First-principles data

Within r²SCAN+rVV10, rock-salt AlN co-doped with 8.33 at.% Mg and 8.33 at.% Zr (cation basis) (fully relaxed Al₄₀Mg₄Zr₄N₄₈ supercell, one special quasi-random structure) is found to have a volume/cation of 17.54 Å^3.

wz-AlN:Zn,Hf with 16.7% Zn and 16.7% Hf as percentages of all cation sites ((0001) epitaxial film, +2% biaxial strain, alloy modeled by one Al₃₂Zn₈Hf₈N₄₈ SQS) was studied in r²SCAN+rVV10, where its volume/cation equals 23.05 Å^3, its lattice constant ratio (c/a) equals 1.511, its internal parameter u averaged over the cell equals 0.3959 and its average in-plane stress (positive = tensile, negative = compressive) equals 6.4 GPa.

Hf₀.₅Zr₀.₅O₂ (polar orthorhombic, Pca2_1) with Ca on 3.12% of cation sites and O-site vacancies of which 1.56% of O sites are compensating and 1.56% uncompensated (stress-free, single Zr₁₆Hf₁₅CaO₆₂ special quasirandom structure, collective polarization reversal through the nonpolar tetragonal intermediate) was studied in r²SCAN+rVV10, where its VTS per cation equals 33.68 Å^3 and its calculated VBM–CBM gap (at the transition state) equals 1.6 eV.

Within r²SCAN+rVV10, wurtzite GaN doped with Zn on 6.25% of cation sites and charge-compensated by vacancies on 2.08% of the N sites (fully relaxed Ga₄₅Zn₃N₄₇ supercell, one special quasi-random structure) is found to have a volume/cation of 22.85 Å^3, a lattice constant ratio (c/a) of 1.627 and an internal parameter u averaged over the cell of 0.3761.

vacancy-compensated Ca-doped Pca2₁ HfO₂, Ca on 3.12% of cation sites and vacancies on 1.56% of O sites ((111) film, +1% biaxial strain, Hf₃₁CaO₆₃ SQS cell, homogeneous polarization switching via the tetragonal phase) was studied in r²SCAN+rVV10 (remark: the tetragonal structure is no minimum here, so the path may pass by others), where its VTS per cation equals 33.39 Å^3 and its calculated VBM–CBM gap (at the transition state) equals 4.6 eV.

wurtzite GaN with B on 16.7% of the cation sites (stress-free, one quasi-random Ga40B8N48 cell) was studied in r²SCAN+rVV10, where its volume/cation equals 20.57 Å^3, its lattice constant ratio (c/a) equals 1.641 and its internal parameter u averaged over the cell equals 0.3784.

wurtzite Al₀.₇₅Sc₀.₂₅N doped with Zn on 12.5% of cation sites and charge-compensated by vacancies on 4.17% of the N sites (fully relaxed Al₃₀Sc₁₂Zn₆N₄₆ supercell, one special quasi-random structure) was studied in r²SCAN+rVV10, where its volume/cation equals 22.96 Å^3, its lattice constant ratio (c/a) equals 1.535 and its internal parameter u averaged over the cell equals 0.4038.

Pca2_1 Hf₀.₅Zr₀.₅O₂:(Gd,Sc) with 6.25% Gd and 6.25% Sc on the cation sublattice and 3.12% charge-compensating V_O on the O sublattice (zero stress, single Hf₁₄Zr₁₄Gd₂Sc₂O₆₂ SQS, homogeneous polarization switching via Pbcm, O ions crossing the cation planes) was studied in r²SCAN+rVV10 (remark: the polar phase is strongly distorted; 4f levels left out), where its VTS per cation equals 33.75 Å^3 and its calculated VBM–CBM gap (at the transition state) equals 4.0 eV.

Within r²SCAN+rVV10, polar orthorhombic (Pca21) ZrO2 ((001) film at -3% biaxial strain) is found to have a volume/cation of 32.57 Å^3, an average polar distortion amplitude per anion, measured from the fluorite positions of 0.315 Å and an average in-plane stress (positive = tensile, negative = compressive) of -15.3 GPa.

Within r²SCAN+rVV10, tetragonal (P42/nmc) ZrO2 with Ca on 3.12% of the cation sites and compensating vacancies on 1.56% of the O sites (clamped to the polar phase's (001) plane at 0% biaxial strain, in its own lowest orientation, one quasi-random Zr31CaO63 cell) is found to have a volume/cation of 33.95 Å^3 and an average in-plane stress (positive = tensile, negative = compressive) of 1.4 GPa.

sphalerite-type Al₀.₆₇Sc₀.₃₃N with 2.08% Ca occupancy of the cation sites and 2.08% O occupancy of the anion sites (fully relaxed Al₃₁Sc₁₆CaN₄₇O supercell, one special quasi-random structure) was studied in r²SCAN+rVV10, where its volume/cation equals 23.49 Å^3.

Within r²SCAN+rVV10, cubic zinc-blende GaN with 6.25% of the cations substituted by B (fully relaxed Ga₄₅B₃N₄₈ supercell, one special quasi-random structure) is found to have a volume/cation of 21.80 Å^3.

vacancy-compensated Be-doped Pca2₁ Hf₀.₅Zr₀.₅O₂, Be on 6.25% of cation sites and vacancies on 3.12% of O sites (zero stress, single Hf₁₅Zr₁₅Be₂O₆₂ SQS, homogeneous polarization switching via Pbcm, O ions crossing the cation planes) was studied in r²SCAN+rVV10, where its VTS per cation equals 33.02 Å^3 and its calculated VBM–CBM gap (at the transition state) equals 3.9 eV.

Within r²SCAN+rVV10, wurtzite Al0.75Sc0.25N with B on 8.33% of the cation sites ((0001) film at -2% biaxial strain, one quasi-random Al32Sc12B4N48 cell, lowest unconstrained path found for polarization reversal in 48 formula units) is found to have a VTS per cation of 21.74 Å^3, a c/a ratio at the transition state of 1.619 and a calculated VBM–CBM gap (at the transition state) of 3.3 eV.

tetragonal (P42/nmc) Hf0.5Zr0.5O2 with Gd on 6.25% of the cation sites and compensating vacancies on 1.56% of the O sites (clamped to the polar phase's (001) plane at +1% biaxial strain, in its own lowest orientation, one quasi-random Hf15Zr15Gd2O63 cell) was studied in r²SCAN+rVV10 (remark: the tetragonal cell is distorted, and is tetragonal only on average), where its volume/cation equals 34.49 Å^3 and its average in-plane stress (positive = tensile, negative = compressive) equals 3.9 GPa.

wurtzite AlN with In on 8.33% of the cation sites ((0001) film at 0% biaxial strain, one quasi-random Al44In4N48 cell) was studied in r²SCAN+rVV10, where its volume/cation equals 21.48 Å^3, its lattice constant ratio (c/a) equals 1.605, its internal parameter u averaged over the cell equals 0.3812 and its average in-plane stress (positive = tensile, negative = compressive) equals -0.1 GPa.